Calculated properties

According to mBEEF, the (11$\bar{2}$0) facet of trigonal YTlGeBr$_6$ (P312, #149) (3.6-Å-thick slab) (remark: doubtful: the cell's symmetry or starting geometry may have kept it from a lower structure) has an ionization potential of 7.00 eV.

According to DFT (LDA), the (111) facet of cubic TbTl$_3$ intermetallic (Pm$\bar{3}$m, #221) (5.4-Å-thick slab) (remark: not the ground state; doubtful: it includes the strain energy of another functional's geometry) has a surface energy γ of 0.77 J m-2.

At the vdW-DF3-opt1 level, Mg substituting for Ti (site 2 of 2) in Ti4InC2P (P-6m2) (1 in 16) shows a DOS near E$_F$ (about ±0.4 eV) of 0.515 states/eV per atom.

At the BEEF-vdW level, the (100) facet of orthorhombic palladium telluride (Pd$_3$Te$_2$) (Cmcm, #63) (5.8-Å-thick slab) (remark: doubtful: it includes the strain energy of another functional's geometry) shows a surface energy γ of 0.57 J m-2.